First-principles data

Formula, Space group, Case, Functional, Remark, Result
sigma-AlTa2, No. 136, under 2.5 GPa, DFT-r2SCAN, -, average DOS within approximately ±0.4 eV of the Fermi level 0.564 states/eV per atom
Hf2TiVO8, P2, -1.2% uniaxial strain along [010], DFT-PBEsol, doubtful, average DOS within approximately ±0.4 eV of the Fermi level 0.275 states/eV per atom; spin polarisation in the vicinity of the Fermi level 97.03 %
Mn5Se8, No. 12, -, DFT-PBEsol, -, average DOS within approximately ±0.4 eV of the Fermi level 0.678 states/eV per atom; spin polarisation in the vicinity of the Fermi level 3.25 %
InBN2, No. 155, under 12 GPa, DFT (LDA), -, average DOS within approximately ±0.4 eV of the Fermi level 0.118 states/eV per atom